[vdW-DF2] ZrS2 (space group Fd-3m): computed band gap = 0.67 eV [experiment: ZrS2 (phase not stated): band gap 1.7 eV (bulk)]
[HISS] Fe₅Ni (space group P4/mmm, No. 123) (remark: not the ground state): computed band gap = 0.00 eV
[AM05] MgScSi₂ (space group P4/mmm, No. 123), on the lattice of MgScGe2: computed band gap = 0.00 eV
[HSE06] HgBiOSe (space group C2, No. 5): computed band gap = 1.75 eV
[HSE12s] Ge₅SiN₈ (space group F4̄3m, No. 216): computed band gap = 3.44 eV
[PBEsol] CsRbLi₄BiSb (space group Pmm2, No. 25): computed band gap = 0.51 eV
[HSEsol] V₂Se (space group P4/nmm, No. 129): computed band gap = 0.00 eV
[r²SCAN] Cs₅H₄F (space group R3̄m, No. 166): computed band gap = 2.91 eV
[MGGAC] Ba4SSe3 (space group P4/mmm): computed band gap = 2.73 eV
[HSE06] Sr₂RuHgO₆ (space group C2/m, No. 12) (remark: doubtful): computed band gap = 0.57 eV
[WC] BaHSBr (space group P6₃mc, No. 186), on the lattice of BaHSI: computed band gap = 3.96 eV
[HSE06] V2Ga (space group I4/mmm): computed band gap = 0.00 eV
[r²SCAN] MgHfSiO₅ (space group Cc, No. 9), on the lattice of MgTiSiO5: computed band gap = 5.26 eV
[HSE06] La2ScCu (space group P4mm), on the lattice of La2ScAg: computed band gap = 0.00 eV
[HSE12s+SOC] ZrTiCo₂Cu₂In₂ (space group P4̄m2, No. 115), -0.8% biaxial strain in the (110) plane: computed band gap = 0.00 eV
[DD-RSH-CAM] ZnCd4S2Se3 (space group Imm2): computed band gap = 2.18 eV